Calculated properties

## ordered Zr0.5Ti0.5I4 [C2, No. 5], -1% biaxial strain in the (100) plane
PBE+D3(BJ) results
volume: 37 Å3/atom

## TiSi [Cmmm]
WC results
electronic density of states near the Fermi level (within about 0.2 eV): 0.586 states/eV per atom
average vF: 4.361 10⁵ m/s

## ordered BaZr0.5Ti0.5O3 [P4/mmm, No. 123], +3% uniaxial strain along [110], other dimensions held
DFT (PBEsol) results
remark: doubtful
electron effective mass m*: 0.69 m_e

## alpha-NaAlO2, -2.4% biaxial strain in the (0001) plane
DFT (PBE) results
static εr: 8

## WRuN [P4/nmm, No. 129], +1.2% uniaxial strain along [100]
PET-OMat-S (machine-learned potential) results
elastic strain energy: 2.581 meV atom⁻¹
applied uniaxial stress (σ > 0 for tension): 5.757 GPa

## InGaAlSb3 [P3m1, No. 156]
PET-MAD-S 1.6 (machine-learned potential) results
K0: 46 GPa

## Fe2CoPd [R3m]
DFT (PBE) results
enthalpy of formation: 0.1 eV atom⁻¹

## ordered Pt2Si0.5Ge0.5 [P-6m2, No. 187]
DFT (PBEsol) results
enthalpy of formation: -0.4 eV atom⁻¹